Calculated properties

We ran GGA-PBE on In2GaSb3 (C2221) and found that its ΔHf is -0.1 eV per atom.
When orthorhombic chromium orthovanadate (Cmcm) is calculated with rSCAN (remark: doubtful: it includes the strain energy of another functional's geometry), the ΔHf is -2.5 eV per atom.
When Nb2MnCoSb2 (R3m) is calculated with SevenNet-0 (machine-learned potential), the ΔHf is -0.1 eV per atom.
When TaSnS4 (P2/m) is calculated with rev-vdW-DF2, the ΔHf is -0.8 eV per atom.
When ordered Mg2Ge0.5Sn0.5O4 (P3m1) is calculated with GGA-PBE, the ΔHf is -2.2 eV per atom.
When RhCo3 (Pm-3m) is calculated with MACE-MPA-0 (machine-learned potential), the ΔHf is 0.1 eV per atom.
When Mg2PbZn3Te6 (P3m1) is calculated with DFT-LDA (remark: doubtful: it includes the strain energy of another functional's geometry), the ΔHf is -0.4 eV per atom.
When SnCdSe2 (R-3m) is calculated with r2SCAN meta-GGA, the ΔHf is -0.5 eV per atom.
When Ti2NbCN2 (Imm2) is calculated with optB88-vdW, the ΔHf is -1.5 eV per atom.
When layered perovskite distrontium ruthenate (I4/mmm) is calculated with GGA-PBE, the ΔHf is -2.1 eV per atom.
When ordered Ba0.5Sr0.5WO3 (Fm-3m) is calculated with GGA-PBE (remark: doubtful: it includes the strain energy of another functional's geometry), the ΔHf is -2.5 eV per atom.
When ZrTaWC3 (P-3m1) (P-3m1 order with 0% unlike pairs) is calculated with GGA-PBEsol, the ΔHf is -0.5 eV per atom.
We ran SCAN on HfSi5C6 (P3m1) (remark: doubtful: it includes the strain energy of another functional's geometry) and found that its ΔHf is -0.2 eV per atom.
We ran GGA-PBE on cubic LaAlO3 (Pm-3m) (remark: doubtful: it includes the strain energy of another functional's geometry) and found that its ΔHf is -3.4 eV per atom. Experimentally, La2Al2O6 (R-3c) has a formation enthalpy of -3588 kJ/mol (298 K).
When Co6Ir (P-3m1) is calculated with PET-OMat-S (machine-learned potential), the ΔHf is 0.0 eV per atom.
We ran r2SCAN meta-GGA on WTiGe2Si2 (P4mm) and found that its ΔHf is -0.2 eV per atom.
We ran SevenNet-l3i5 (machine-learned potential) on In2PN (R3m) and found that its ΔHf is 0.1 eV per atom.
We ran PW91 on ordered Mg2Ge0.5Si0.5O4 (P3m1) (remark: doubtful: it includes the strain energy of another functional's geometry) and found that its ΔHf is -2.5 eV per atom.
We ran GGA-PBEsol on TiTaGe2Si2 (F222) and found that its ΔHf is -0.5 eV per atom.
When YZn5 (P6/mmm) is calculated with GGA-PBEsol, the ΔHf is -0.3 eV per atom.
We ran GGA-PBEsol on NdFeCoGe2 (I-4m2) and found that its ΔHf is -0.6 eV per atom.
When Cs2IBr (Fm-3m) is calculated with GGA-PBE (remark: doubtful: it includes the strain energy of another functional's geometry), the ΔHf is -1.7 eV per atom.
When an isolated sheet of Ca2SnSe6O is calculated with GGA-PBE, the ΔHf is -0.7 eV per atom.
We ran SevenNet-l3i5 (machine-learned potential) on PtCoSi4 (P4/mmm) and found that its ΔHf is -0.5 eV per atom.